Compound & Symmetry & Theory & Occupation n_3d per Mn atom & Manganese 3d band centre (filled states only, valence band top at zero) [eV] & Occupation n_3p per P atom & Phosphorus 3p band centre (filled states only, valence band top at zero) [eV] & Occupation n_2p per O atom & Oxygen 2p band centre (filled states only, valence band top at zero) [eV] \\
\hline
Mn2(PO4)(P2O7) & P-1 & r2SCAN+U & 4.8 & -4.31 & 1.1 & -6.03 & 5.0 & -3.77 \\